{"formula": "Y4PSe2S", "sg": "P2/m", "case": "Br substituting for S, 1 in 4", "xc": "r²SCAN", "density of states within about 0.4 eV of the Fermi level [states/eV per atom]": 0.382}